First-principles data

r2SCAN+rVV10 gives the etch step (*Si)SiF3 + HCl(g) → *SiH + SiClF3(g) (HCl breaking the last Si-Si back bond; once the site has reacted with 2 F2) on Si(100)-(2×1):F with one F per dimer atom (1.18 nm² cell) (remark: not checked against measurements) an adsorption energy before reaction (negative if bound) of -0.16 eV.